DFT results

Calculations on W2IrAg (space group Pmm2, orthorhombic) with GGA-PBE yield a B_0 of 266 GPa.
Calculations on BiSbSeTe2 (space group Cm) with PET-OMat-S+D3(BJ) (machine-learned potential) yield a B_0 of 37 GPa.
With PET-OMat-S+D3(BJ) (machine-learned potential), we obtain for In3Al3PAs5 (space group P3m1, trigonal) a B_0 of 64 GPa.
Calculations on KLaZr2O6 (space group P4/mmm) with GGA-PBE yield a B_0 of 155 GPa.
With MACE-MPA-0 (machine-learned potential), we obtain for AgCrSSe (space group R3m) a B_0 of 69 GPa.
Calculations on SnSi5C6 (space group C2) with SevenNet-0 (machine-learned potential) yield a B_0 of 202 GPa.
Calculations on InAl5P6 (space group Pmm2) (on the lattice of InAl5As6) with GGA-PBEsol yield a B_0 of 51 GPa.
With MACE-MPA-0 (machine-learned potential), we obtain for WRuIr2O8 (space group Cmmm, orthorhombic) a B_0 of 244 GPa.
Calculations on Fe2PtPd (space group I4/mmm) with PET-OMat-S (machine-learned potential) yield a B_0 of 165 GPa.
Calculations on KNaLi2Se2 (space group P4mm, tetragonal) with GGA-PBE yield a B_0 of 24 GPa.
With SevenNet-0+D3(BJ) (machine-learned potential), we obtain for ordered InSe0.5S0.5 (space group P-6m2, hexagonal) a B_0 of 38 GPa.
With PET-OMat-S (machine-learned potential), we obtain for AlTaCSi (space group R3m, rhombohedral) a B_0 of 160 GPa.